Simulation summary

1. alpha-aluminium oxide (R-3c, rhombohedral), complex formed by a La atom occupying an Al lattice site and a Si atom occupying an Al lattice site, lowest-energy structure taken separately for each charge: r2SCAN (remark: the pair may not be bound; the supercell may bias an open shell's anisotropy; not checked against measurements) change in formation energy per unit tensile biaxial strain in the (001) plane for charge state +2 with the Fermi level at the valence band maximum -330 meV/%, strain derivative of the defect formation energy for uniaxial stress along [100] (tensile strain positive), charge state +2, E_F at the VBM, minimum over defect orientations -125 meV/%, upper limit over orientations of the formation energy vs. tensile strain slope, uniaxial stress along [100], charge +2, Fermi energy at the valence band edge -102 meV/%
2. A-type lanthanum(III) oxide, complex formed by an Al atom occupying a La lattice site and a N atom occupying an O lattice site, lowest-energy structure taken separately for each charge: HSE06 (remark: the supercell may bias an open shell's anisotropy; not checked against measurements) change in formation energy per unit tensile biaxial strain in the (001) plane for charge state +2 with the Fermi level at the valence band maximum 123 meV/%, strain derivative of the defect formation energy for uniaxial stress along [100] (tensile strain positive), charge state +2, E_F at the VBM, minimum over defect orientations -62 meV/%, upper limit over orientations of the formation energy vs. tensile strain slope, uniaxial stress along [100], charge +2, Fermi energy at the valence band edge 81 meV/%
3. cubic Y2O3 (Ia-3), N on O's site next to N on O's site, in its lowest form at each charge: r2SCAN (remark: the supercell may bias an open shell's anisotropy; not checked against measurements) (dE_f/dε_∥)_min over orientations, (001) biaxial strain, tension positive, q = +3, E_F = E_VBM -163 meV/%, largest (most positive) strain derivative of the formation energy among defect orientations, (001) biaxial tension, charge state +3, Fermi level at the valence band maximum -39 meV/%, strain derivative of the defect formation energy for uniaxial stress along [110] (tensile strain positive), charge state +3, E_F at the VBM, minimum over defect orientations -73 meV/%, upper limit over orientations of the formation energy vs. tensile strain slope, uniaxial stress along [110], charge +3, Fermi energy at the valence band edge 20 meV/%
4. monoclinic HfO2 (P21/c), In on Hf's site next to Ti on Hf's site, in its lowest form at each charge: DD-r2SCAN (remark: the pair may not be bound; the supercell may bias an open shell's anisotropy; not checked against measurements) change in formation energy per unit tensile biaxial strain in the (001) plane for charge state -3 with the Fermi level at the valence band maximum -191 meV/%, strain derivative of the defect formation energy under uniaxial tension along [100], charge state -3, Fermi level at the VBM -185 meV/%